Simulation summary

## Al₈Cu₂Co₃ (No. 65)
PBEsol results
formation energy from the elements: -0.36 eV/atom